Formula  Symmetry  Functional  Result
InNbTeO5(TeO3)  Pca2_1  r2SCAN meta-GGA  minimum niobium–oxygen bond distance d_min 1.83 Å; minimum tellurium–oxygen bond distance d_min 1.89 Å; minimum indium–oxygen bond distance d_min 2.15 Å
TiRhGa  P6_3/mmc  r2SCAN meta-GGA  main component Vzz of the EFG tensor at Ti 0.50 ×10²¹ V/m²; quadrupole asymmetry parameter for titanium 0.02; absolute value of eQV_zz/h at the titanium nucleus 3.00 MHz; highest ν_NQR(Ti) 0.642 MHz; main component Vzz of the EFG tensor at Rh 8.55 ×10²¹ V/m²; quadrupole asymmetry parameter for rhodium 0.00
Al(SeH)Se  Pma2  r²SCAN+rVV10  minimum hydrogen–selenium bond distance d_min 1.51 Å; minimum aluminum–selenium bond distance d_min 2.36 Å
Rb2SnTe3O12  R-3m  r2SCAN meta-GGA  me* 0.32 mₑ